Computed values

| compound | space group | case | theory | remark | result |
|---|---|---|---|---|---|
| tetragonal ordered Cs0.5Rb0.5LaThTiO6 | P-4, #81 | - | r2SCAN | - | magnetic moment 0.00 μB/atom |
| monoclinic Lu6Y6Ni2CuGa3Ge6 | P21/m, #11 | (0 0 1) slab | RPBE | on (001), next to Cu, Lu and Y | RPBE dissociative adsorption energy of N2 (adjacent fragments) -1.76 eV |
| Sc2AsS | R-3m | (10-14) surface | r2SCAN | - | surface energy γ 0.66 J/m2 |
| hexagonal Ta4PtZn2 | P6/mmm, #191 | - | r2SCAN | - | E_form -0.28 eV per atom |